First-principles data

Compound  Space group  System  Method  Formation energy with respect to competing phases (PBEsol) [meV atom⁻¹]
Ni₃In  Pm-3m  compare: mixture  PBEsol against the same mixture relaxed again  41